Computed values

Calculations on BN2S2OF7 in No. 11 with r²SCAN+rVV10 shifted to the HSE06 gap yield a refractive index along the b axis at 589 nm of 1.45, a 589 nm refractive index for polarization 13° off the c-axis of 1.53 and a n (λ = 589 nm, E at 32° to a) of 1.59.
With r²SCAN+U shifted to the HSE06 gap, we obtain for hexagonal MnScO3 a refractive index at 589 nm (E ⊥ c) of 2.20 and a RI at 589 nm (along c) of 2.30.
With r²SCAN shifted to the HSE06 gap, we obtain for Ca2YW2O8(AsO4) in No. 88 a refractive index at 589 nm (E ⊥ c) of 2.02 and a RI at 589 nm (along c) of 1.95. Experiment gives Ca2YW2O8(AsO4) (I41/a) a refractive index of 1.87 (paraniite-(Y), single crystal, at 589 nm, in the basal plane) and a refractive index of 1.92 (paraniite-(Y), single crystal, at 589 nm, along c).
Calculations on Eu7H12Br2 in P-6 with r²SCAN shifted to the HSE06 gap yield a refractive index at 589 nm (E ⊥ c) of 2.72 and a RI at 589 nm (along c) of 2.66.